When monoclinic Ag3Pt (010) (space group C2/m, No. 12) (7.1-Å-thick slab) is calculated with DFT-LDA, the workfunction is 4.7 eV. When cubic ZnCoRhMn (110) (space group F-43m, No. 216) (4.1-Å-thick slab) is calculated with r2SCAN meta-GGA, the workfunction is 4.2 eV. When the (101) surface of RhNi2Zn3 (space group P4/mmm) (5.5 Å film) is calculated with HSE06 hybrid DFT, the workfunction is 4.4 eV. When tetragonal InScLa (001) (space group P4/nmm, No. 129) (7.8-Å-thick slab) is calculated with r2SCAN+SOC, the workfunction is 2.5 eV. We ran TM on the (11-20) surface of CaYSeS (space group R3m) (7.9 Å film) and found that its workfunction is 2.6 eV. We ran N12 on the (100) surface of V2WSi2 (space group P4/mbm) (12.9 Å film) and found that its workfunction is 4.4 eV. We ran HSE06 hybrid DFT on the (10-10) surface of LaPdIn (space group P-62m) (6.6 Å film) and found that its workfunction is 2.6 eV. When the (001) surface of BaCuSn2 (space group Cmcm) (9.2 Å film) is calculated with vdW-DF-C09, the workfunction is 3.5 eV. When trigonal La3GeS2 (11-20) (space group P-3m1, No. 164) (4.2-Å-thick slab) is calculated with DFT-LDA, the workfunction is 2.8 eV. We ran r2SCAN meta-GGA on the (100) surface of Sc4SiSe3 (space group I4/mmm) (10.8 Å film) and found that its workfunction is 3.2 eV. We ran r2SCAN meta-GGA on tetragonal NiLaCa2 (110) (space group P4mm, No. 99) (10.0-Å-thick slab) and found that its workfunction is 2.8 eV. When a sheet of Sn2Te3 (space group R-3m) (1 layer) is calculated with r2SCAN+rVV10 (remark: doubtful), the workfunction is 4.9 eV. We ran HISS on tetragonal GaZn3Pt4 (100) (space group I4/mmm, No. 139) (6.0-Å-thick slab) and found that its workfunction is 4.7 eV. We ran r2SCAN+SOC on the (010) surface of CuTiGe (space group Pnma) (3.8 Å film) and found that its workfunction is 4.3 eV. When tetragonal Pd4RuSc5 (110) (space group P4/mmm, No. 123) (4.6-Å-thick slab) is calculated with vdW-DF-C09, the workfunction is 3.2 eV. When orthorhombic RhHfAs (010) (space group Pnma, No. 62) (7.8-Å-thick slab) is calculated with MGGAC, the workfunction is 4.5 eV. We ran SG4 on orthorhombic Al5Ru6Nb (001) (space group Immm, No. 71) (19.1-Å-thick slab) and found that its workfunction is 4.7 eV. When the (010) surface of Ca3Mg2In3 (space group Immm) (12.3 Å film) is calculated with DFT (PBEsol), the workfunction is 3.3 eV. We ran DFT-LDA on a (001) film of Sc2GaSn3 (about 8 Å thick (on the ordered crystal's own axes), with Ge for the outermost Sn) and found that its workfunction is 4.3 eV. We ran rVV10 on orthorhombic NiPuC2 (010) (space group Amm2, No. 38) (4.5-Å-thick slab) and found that its workfunction is 3.8 eV. When the (100) surface of URh2Ge2 (space group P4/nmm) (8.3 Å film) is calculated with r2SCAN meta-GGA (remark: not the ground state), the workfunction is 4.3 eV. We ran HSE06 hybrid DFT on the (110) surface of Ag4CuAl3 (space group P2/m) (12.3 Å film) and found that its workfunction is 4.5 eV. We ran HSE12s on hexagonal Ru3Sc3BP2 (10-10) (space group P-62m, No. 189) (22.6-Å-thick slab) and found that its workfunction is 3.6 eV. We ran DFT (PBEsol) on hexagonal Mg3Ba (0001) (space group P63/mmc, No. 194) (8.1-Å-thick slab) and found that its workfunction is 2.6 eV. When a film with its surfaces parallel to the (010) planes of CuPdSr3 (thickness t ≈ 8 Å (ordered-cell indices)) is calculated with HSE06 hybrid DFT (remark: doubtful: this k-mesh is coarse for a metal), the workfunction is 2.6 eV. We ran r2SCAN meta-GGA on the (100) surface of YAu2Ga2 (space group P4/nmm) (10.6 Å film) and found that its workfunction is 4.5 eV. When a (11-20) film of V2IrC (about 7 Å thick (on the ordered crystal's own axes), with Co for the outermost Ir) is calculated with DFT (PBEsol), the workfunction is 4.0 eV. When trigonal Sc3AsS2 (10-10) (space group P-3m1, No. 164) (9.6-Å-thick slab) is calculated with DFT (PBEsol), the workfunction is 3.6 eV. When orthorhombic Fe2P (001) (space group Pnma, No. 62) (12.9-Å-thick slab) is calculated with rMS-RPBEl, the workfunction is 4.2 eV. We ran LDA+U on a film with its surfaces parallel to the (001) planes of ZnMgSr (thickness ≈ 8 Å, indices referred to the ordered cell, Eu substituted for the outermost Sr) and found that its workfunction is 2.6 eV. We ran DFT (PBEsol) on the (100) surface of CaRhBi2 (space group P4/nmm) (6.8 Å film) and found that its workfunction is 3.7 eV. We ran r2SCAN meta-GGA on tetragonal InAuNi2 (100) (space group I-4m2, No. 119) (7.6-Å-thick slab) and found that its workfunction is 4.6 eV.